Computed values

When Na (Im-3m) is calculated with rVV10, the bulk modulus is 9 GPa. Experimentally, it has a bulk modulus of 6.6 GPa (single crystal, 299 K, from single-crystal elastic constants).

We ran r2SCAN+rVV10 on BaCl2(001) on top of InSb(111)A and found that its interface dipole is -0.53 eV.